Relaxed structures from a DFT study of CH4 adsorbed on Si(111), with one F on each top Si atom

They can include metastable forms and reference structures, such as a clean host or a free molecule. Learned potentials proposed many of the starting structures, and made any amorphous part.

A slab (CF9H13Si54), relaxed in r2SCAN+rVV10 with the first 27 atoms held:
77
Lattice="11.531 0 0 -5.7655 9.9862 0 0 0 27" pbc="T T F"
H 1.922 1.11 5
H 5.766 1.11 5
H 9.609 1.11 5
H 0 4.438 5
H 3.844 4.438 5
H 7.687 4.438 5
H -1.922 7.767 5
H 1.922 7.767 5
H 5.766 7.767 5
Si 1.922 1.11 6.495
Si 5.766 1.11 6.495
Si 9.609 1.11 6.495
Si 0 4.438 6.495
Si 3.844 4.438 6.495
Si 7.687 4.438 6.495
Si -1.922 7.767 6.495
Si 1.922 7.767 6.495
Si 5.766 7.767 6.495
Si 0 0 7.28
Si 3.844 0 7.28
Si 7.687 0 7.28
Si -1.922 3.329 7.28
Si 1.922 3.329 7.28
Si 5.766 3.329 7.28
Si -3.844 6.657 7.28
Si 0 6.657 7.28
Si 3.844 6.657 7.28
Si 0.002 -0.001 9.629
Si 7.688 0 9.628
Si -1.922 3.328 9.628
Si 1.922 3.329 9.628
Si 5.767 3.328 9.628
Si -3.843 6.659 9.629
Si 0.001 6.657 9.628
Si 3.844 6.657 9.628
Si -1.923 9.985 9.629
Si 0.001 2.219 10.412
Si 3.845 2.219 10.412
Si 7.688 2.219 10.416
Si -1.921 5.547 10.412
Si 1.923 5.547 10.414
Si 5.767 5.547 10.412
Si -3.843 8.876 10.421
Si 0.001 8.876 10.412
Si 3.844 8.876 10.412
Si 0 2.219 12.766
Si 3.845 2.219 12.766
Si 7.688 2.219 12.772
Si -1.921 5.547 12.766
Si 1.922 5.548 12.77
Si 5.766 5.547 12.767
Si -3.843 8.876 12.78
Si 0.001 8.876 12.766
Si 3.843 8.876 12.766
Si 1.923 1.114 13.527
Si 5.765 1.108 13.526
Si 9.611 1.108 13.526
Si 0 4.437 13.526
Si 3.845 4.437 13.526
Si 7.688 4.439 13.526
Si -1.917 7.764 13.527
Si 1.923 7.767 13.526
Si 5.763 7.764 13.527
F 1.923 1.133 15.129
F 5.76 1.105 15.129
F 9.617 1.105 15.129
F -0.001 4.435 15.128
F 3.848 4.435 15.128
F 7.689 4.444 15.129
F -1.9 7.754 15.129
F 1.923 7.769 15.128
F 5.747 7.754 15.129
H -3.841 7.882 17.286
H -4.725 9.423 17.324
H -2.948 9.418 17.326
C -3.838 8.898 17.674
H -3.84 8.871 18.761

A slab (CF9H13Si54), relaxed in r2SCAN+rVV10 with the first 27 atoms held:
77
Lattice="11.531 0 0 -5.7655 9.9862 0 0 0 27" pbc="T T F"
H 1.922 1.11 5
H 5.766 1.11 5
H 9.609 1.11 5
H 0 4.438 5
H 3.844 4.438 5
H 7.687 4.438 5
H -1.922 7.767 5
H 1.922 7.767 5
H 5.766 7.767 5
Si 1.922 1.11 6.495
Si 5.766 1.11 6.495
Si 9.609 1.11 6.495
Si 0 4.438 6.495
Si 3.844 4.438 6.495
Si 7.687 4.438 6.495
Si -1.922 7.767 6.495
Si 1.922 7.767 6.495
Si 5.766 7.767 6.495
Si 0 0 7.28
Si 3.844 0 7.28
Si 7.687 0 7.28
Si -1.922 3.329 7.28
Si 1.922 3.329 7.28
Si 5.766 3.329 7.28
Si -3.844 6.657 7.28
Si 0 6.657 7.28
Si 3.844 6.657 7.28
Si 3.844 0.001 9.627
Si -1.921 3.328 9.628
Si 1.922 3.328 9.628
Si 5.766 3.328 9.628
Si -3.843 6.657 9.628
Si 0 6.657 9.628
Si 3.844 6.658 9.629
Si 1.924 9.985 9.629
Si 5.764 9.985 9.629
Si 0.001 2.218 10.413
Si 3.845 2.219 10.416
Si 7.688 2.218 10.414
Si -1.921 5.547 10.414
Si 1.923 5.547 10.412
Si 5.767 5.547 10.412
Si -3.842 8.876 10.411
Si 0 8.876 10.41
Si 3.844 8.875 10.422
Si 0.001 2.218 12.768
Si 3.844 2.22 12.772
Si 7.688 2.218 12.769
Si -1.921 5.547 12.77
Si 1.922 5.546 12.766
Si 5.767 5.547 12.767
Si -3.841 8.877 12.765
Si -0.001 8.877 12.764
Si 3.844 8.873 12.781
Si 1.923 1.108 13.526
Si 5.767 1.108 13.527
Si 9.61 1.11 13.528
Si 0.001 4.437 13.526
Si 3.845 4.441 13.527
Si 7.688 4.437 13.527
Si -1.921 7.767 13.525
Si 1.916 7.764 13.526
Si 5.773 7.764 13.526
F 1.921 1.105 15.129
F 5.77 1.103 15.129
F 9.612 1.121 15.132
F 0.004 4.436 15.129
F 3.845 4.447 15.13
F 7.687 4.436 15.129
F -1.919 7.77 15.127
F 1.89 7.755 15.127
F 5.797 7.757 15.128
H 3.881 9.071 16.933
H 3.895 7.316 17.22
C 3.711 8.289 17.67
H 2.681 8.339 18.017
H 4.388 8.433 18.51

A slab (CF9H13Si54), relaxed in r2SCAN+rVV10 with the first 27 atoms held:
77
Lattice="11.531 0 0 -5.7655 9.9862 0 0 0 27" pbc="T T F"
H 1.922 1.11 5
H 5.766 1.11 5
H 9.609 1.11 5
H 0 4.438 5
H 3.844 4.438 5
H 7.687 4.438 5
H -1.922 7.767 5
H 1.922 7.767 5
H 5.766 7.767 5
Si 1.922 1.11 6.495
Si 5.766 1.11 6.495
Si 9.609 1.11 6.495
Si 0 4.438 6.495
Si 3.844 4.438 6.495
Si 7.687 4.438 6.495
Si -1.922 7.767 6.495
Si 1.922 7.767 6.495
Si 5.766 7.767 6.495
Si 0 0 7.28
Si 3.844 0 7.28
Si 7.687 0 7.28
Si -1.922 3.329 7.28
Si 1.922 3.329 7.28
Si 5.766 3.329 7.28
Si -3.844 6.657 7.28
Si 0 6.657 7.28
Si 3.844 6.657 7.28
Si 0.001 0 9.628
Si 3.845 0 9.628
Si 7.688 0.002 9.629
Si -1.922 3.328 9.629
Si 1.923 3.329 9.628
Si 5.768 3.328 9.629
Si -3.843 6.658 9.628
Si 0.001 6.658 9.628
Si 3.843 6.656 9.627
Si 0.002 2.219 10.412
Si 3.846 2.219 10.414
Si 7.69 2.219 10.422
Si -1.92 5.548 10.412
Si 1.922 5.547 10.416
Si 5.766 5.548 10.41
Si -3.842 8.876 10.414
Si 0.002 8.877 10.414
Si 3.845 8.875 10.41
Si 0.002 2.219 12.766
Si 3.846 2.219 12.769
Si 7.692 2.221 12.781
Si -1.921 5.549 12.766
Si 1.921 5.547 12.772
Si 5.764 5.549 12.763
Si -3.843 8.877 12.769
Si 0.001 8.878 12.77
Si 3.844 8.874 12.763
Si 1.924 1.11 13.526
Si 5.768 1.11 13.529
Si 9.616 1.103 13.525
Si -0.002 4.436 13.527
Si 3.845 4.438 13.526
Si 7.686 4.446 13.525
Si -1.92 7.767 13.526
Si 1.924 7.767 13.526
Si 5.766 7.766 13.524
F 1.923 1.111 15.129
F 5.762 1.107 15.133
F 9.637 1.081 15.127
F -0.008 4.432 15.13
F 3.851 4.438 15.129
F 7.678 4.473 15.127
F -1.919 7.765 15.129
F 1.927 7.77 15.129
F 5.763 7.764 15.126
H 7.627 2.233 16.951
H 9.159 3.114 17.146
C 8.401 2.525 17.658
H 8.859 1.634 18.081
H 7.956 3.121 18.453

A slab (CF9H13Si54), relaxed in r2SCAN+rVV10 with the first 27 atoms held:
77
Lattice="11.531 0 0 -5.7655 9.9862 0 0 0 27" pbc="T T F"
H 1.922 1.11 5
H 5.766 1.11 5
H 9.609 1.11 5
H 0 4.438 5
H 3.844 4.438 5
H 7.687 4.438 5
H -1.922 7.767 5
H 1.922 7.767 5
H 5.766 7.767 5
Si 1.922 1.11 6.495
Si 5.766 1.11 6.495
Si 9.609 1.11 6.495
Si 0 4.438 6.495
Si 3.844 4.438 6.495
Si 7.687 4.438 6.495
Si -1.922 7.767 6.495
Si 1.922 7.767 6.495
Si 5.766 7.767 6.495
Si 0 0 7.28
Si 3.844 0 7.28
Si 7.687 0 7.28
Si -1.922 3.329 7.28
Si 1.922 3.329 7.28
Si 5.766 3.329 7.28
Si -3.844 6.657 7.28
Si 0 6.657 7.28
Si 3.844 6.657 7.28
Si 7.688 0 9.628
Si 1.922 3.329 9.628
Si 5.766 3.328 9.628
Si 9.608 3.328 9.627
Si -3.844 6.658 9.629
Si 0.001 6.657 9.628
Si 3.844 6.657 9.628
Si -5.764 9.985 9.629
Si -1.922 9.985 9.629
Si 0 2.218 10.411
Si 3.845 2.218 10.412
Si 7.688 2.218 10.415
Si -1.921 5.546 10.411
Si 1.923 5.547 10.414
Si 5.766 5.547 10.414
Si -3.842 8.876 10.421
Si 0.001 8.876 10.412
Si 3.845 8.876 10.413
Si -0.001 2.219 12.765
Si 3.844 2.219 12.767
Si 7.686 2.218 12.772
Si -1.922 5.545 12.764
Si 1.922 5.547 12.77
Si 5.766 5.547 12.768
Si -3.842 8.877 12.779
Si 0.001 8.875 12.767
Si 3.844 8.876 12.768
Si 1.921 1.114 13.527
Si 5.764 1.107 13.527
Si 9.611 1.108 13.526
Si 0 4.437 13.525
Si 3.845 4.437 13.526
Si 7.688 4.438 13.526
Si -1.917 7.762 13.526
Si 1.923 7.766 13.526
Si 5.764 7.765 13.527
F 1.918 1.134 15.129
F 5.759 1.103 15.13
F 9.615 1.106 15.129
F -0.003 4.436 15.127
F 3.846 4.435 15.129
F 7.691 4.44 15.129
F -1.899 7.746 15.127
F 1.923 7.768 15.129
F 5.754 7.759 15.13
H -4.138 8.859 16.965
H -2.558 9.609 17.277
C -3.339 8.978 17.694
H -2.925 8.003 17.939
H -3.739 9.442 18.593
